Computed values

* MgTiF6 (R-3), Ga substituting for Ti, 1 in 4: r²SCAN total spin magnetic moment of the cell 1 μ_B, maximum local spin moment 0.141 μ_B
* In4Ga2TeSe5 (P3m1, No. 156), silicon incorporated on the gallium sublattice (SiGa) (next to 1 In and 3 Se), 1 in 6: r2SCAN+D3(BJ) (remark: doubtful: the moment doesn't fit the electron count, so bands are partly filled on this k-mesh) total spin magnetic moment of the cell 0.500 μ_B, maximum local spin moment 0.060 μ_B
* kapellasite (H6Cu3ZnO6Cl2), neutral hydrogen vacancy (VH), 36-atom cell: r²SCAN total spin magnetic moment of the cell 5 μ_B, maximum local spin moment 0.705 μ_B
* orthorhombic perovskite BaTiO3, iridium incorporated on the titanium sublattice (IrTi), 1 in 6: LDA total spin magnetic moment of the cell 0.999 μ_B, maximum local spin moment 0.516 μ_B
* CsK2CoO2 (I4/mmm), neutral O vacancy, 30-atom cell: r2SCAN+rVV10 (remark: doubtful: the cell isn't fully relaxed) total spin magnetic moment of the cell 10 μ_B, maximum local spin moment 1.869 μ_B
* Pb3TiO5 (P21, No. 4), lithium incorporated on the lead sublattice (LiPb) (site 2 of 3), 1 in 12: r2SCAN+rVV10 total spin magnetic moment of the cell 1 μ_B
* Ca2MnSnSe4 (P2/m, No. 10), neutral manganese vacancy (VMn), 32-atom cell: PBEsol+SOC (remark: doubtful: the moment doesn't fit the electron count, so bands are partly filled on this k-mesh) total spin magnetic moment of the cell 13.31 μ_B, maximum local spin moment 4.312 μ_B, largest absolute orbital contribution to an atom's magnetic moment 0.022 μ_B
* Ba2LaRh (P4/nmm, No. 129), yttrium incorporated on the barium sublattice (YBa) (13-fold site), 1 in 16: PBEsol (remark: doubtful: the moment doesn't fit the electron count, so bands are partly filled on this k-mesh) total spin magnetic moment of the cell 2.143 μ_B, maximum local spin moment 0.153 μ_B
* α-cristobalite SiO2, niobium incorporated on the silicon sublattice (NbSi), 12.5% Nb: r2SCAN+D3(BJ) total spin magnetic moment of the cell 1 μ_B, maximum local spin moment 0.429 μ_B
* zincblende MgSe (F-43m, No. 216), chromium incorporated on the magnesium sublattice (CrMg), 6.25% Cr: Hartree-Fock total spin magnetic moment of the cell 4 μ_B, maximum local spin moment 3.788 μ_B
* InSb-I, cobalt incorporated on the indium sublattice (CoIn), 1 in 16: mBEEF (remark: doubtful: the moment doesn't fit the electron count, so bands are partly filled on this k-mesh) total spin magnetic moment of the cell 2.888 μ_B, maximum local spin moment 2.120 μ_B
* hexagonal InGaO3 (P63/mmc), Hg substituting for In, 1 in 8: r²SCAN total spin magnetic moment of the cell 1 μ_B, maximum local spin moment 0.197 μ_B
* Sc5Al3N8 (P4mm, No. 99), neutral scandium vacancy (VSc) (site 1 of 4), 32-atom cell: PBEsol (remark: doubtful) total spin magnetic moment of the cell 0.317 μ_B, maximum local spin moment 0.050 μ_B
* K3MoO3F3 (R3, No. 146), tantalum incorporated on the molybdenum sublattice (TaMo), 25% Ta: LDA total spin magnetic moment of the cell 1 μ_B, maximum local spin moment 0.201 μ_B
* LiO (P42/mnm, No. 136), neutral hydrogen in an interstitial position (H_i), 32-atom cell: PBEsol (remark: doubtful) total spin magnetic moment of the cell 0.025 μ_B, maximum local spin moment 0.106 μ_B
* KScTl2I6 (R3), neutral Tl interstitial, 30-atom cell: PBEsol total spin magnetic moment of the cell 1 μ_B, maximum local spin moment 0.426 μ_B
* Mg2V2O7 (C2/c, No. 15), copper incorporated on the magnesium sublattice (Cu_Mg), 1 in 8: r²SCAN total spin magnetic moment of the cell 1 μ_B, maximum local spin moment 0.689 μ_B
* α-Ga2O3 (R-3c), Nb substituting for Ga, 1 in 16: rev-vdW-DF2 (remark: doubtful: the moment doesn't fit the electron count, so bands are partly filled on this k-mesh) total spin magnetic moment of the cell 1.896 μ_B, maximum local spin moment 1.327 μ_B
* Cd5B3O9F (Cm), neutral Cd vacancy (next to 6 O), 36-atom cell: PBEsol total spin magnetic moment of the cell 2 μ_B, maximum local spin moment 0.145 μ_B
* BaZrGeO5 (C2/c, No. 15), aluminum incorporated on the germanium sublattice (AlGe), 1 in 4: r²SCAN total spin magnetic moment of the cell 1 μ_B, maximum local spin moment 0.531 μ_B
* AcCuTeO6 (P312, No. 149), neutral oxygen vacancy (VO), 27-atom cell: r2SCAN+D3(BJ)-ATM total spin magnetic moment of the cell 4 μ_B, maximum local spin moment 1.036 μ_B
* LaCrP2O8 (P-3, No. 147), neutral oxygen vacancy (VO) (3-fold site), 36-atom cell: PBEsol total spin magnetic moment of the cell 9 μ_B, maximum local spin moment 2.475 μ_B
* Lu2Si2O7 (C2/m), Re substituting for Si, 1 in 6: optB88-vdW total spin magnetic moment of the cell 1 μ_B, maximum local spin moment 0.777 μ_B
* CsBiO2 (C2/c, No. 15), neutral copper in an interstitial position (Cu_i), 32-atom cell: PBEsol total spin magnetic moment of the cell 1 μ_B, maximum local spin moment 0.155 μ_B